Simulation summary

According to SOGGA, Cu2GeO3 in Imm2 (remark: doubtful: it includes the strain energy of another functional's geometry) has a formation energy of -0.87 eV per atom.

At the SCAN+rVV10 level, Sn7SiC4 in P3m1 shows a formation energy of 0.70 eV per atom.

At the SCAN level, TiNbF6 in Fm-3m (remark: doubtful: it includes the strain energy of another functional's geometry) shows a formation energy of -3.22 eV per atom.

According to BEEF-vdW, Ni3Al in I4/mmm has a formation energy of -0.41 eV per atom. As measured, Ni3Al (Pm-3m) has a formation enthalpy of -153.1 kJ/mol.

According to r2SCAN, AlMg2LiSe4 in I-4 has a formation energy of -1.36 eV per atom.

According to LDA, Sn3Pd2Co6Sb in Pmm2 (remark: doubtful: it includes the strain energy of another functional's geometry) has a formation energy of -0.01 eV per atom.

At the PET-MAD-S 1.6 (machine-learned potential) level, Sn2Pb2SeS3 in I4/mmm shows a formation energy of -0.55 eV per atom.

According to HSE06, SbInO3 in Cm has a formation energy of -1.43 eV per atom.

At the r2SCAN level, epsilon-Cu3Sn in Pmmn shows a formation energy of 0.03 eV per atom. When it is measured, the formation enthalpy is -32.8 kJ/mol (orthorhombic Cu3Ti type).

According to HSE06, RuNi7Ge4 in P-3m1 has a formation energy of -0.29 eV per atom.

According to LDA, Au2Pd9Mn in P4/mmm has a formation energy of -0.06 eV per atom.

According to r2SCAN, NiCo3Hf2Si4 in C222 has a formation energy of -0.71 eV per atom.